First-principles data

PBE0 predicts that Sn4Ge4SeSTe6 in Pm (+2% isotropic strain within the (001) plane) has a theoretical VBM–CBM gap of 1.09 eV.
DFT-LDA gives C10H7Sb3 in P-1 (P = 1.5 GPa) a theoretical minimum direct band gap of 0.447 eV.
r²SCAN gives Fe14CoNi in I4/mmm a density of states within about 0.4 eV of the Fermi energy of 0.518 states/eV per atom, a DOS spin polarization near E_F of -38.53 % and a max. atomic spin moment m_s of 2.711 μB.
r²SCAN predicts that Sn3SeSTe in C2/c has a ΔH_f of -0.32 eV per atom.